Simulation summary

a collision-limit estimate on PBE0-D3(BJ) predicts that the gas-phase reaction Ir(acac)(chd) → Ir(chd) + acac (acac: acetylacetonato, chd: 1,3-cyclohexadiene) (remark: not checked against measurements) has a log10 of the upper-bound first-order rate constant (s⁻¹) in the high-pressure limit at 200 °C of -32.9, a log10 of the upper-bound first-order rate constant (s⁻¹) in the high-pressure limit at 300 °C of -23.4 and a log10 of the upper-bound first-order rate constant (s⁻¹) in the high-pressure limit at 400 °C of -16.7. a collision-limit estimate on ωB97M-V//PBE0-D3(BJ) gives the gas-phase reaction Sn(CH2tBu)Cl3 → SnCl3 + CH2tBu (remark: not checked against measurements) a log10 of the upper-bound first-order rate constant (s⁻¹) in the high-pressure limit at 200 °C of -11.1, a log10 of the upper-bound first-order rate constant (s⁻¹) in the high-pressure limit at 300 °C of -5.6 and a log10 of the upper-bound first-order rate constant (s⁻¹) in the high-pressure limit at 400 °C of -1.8.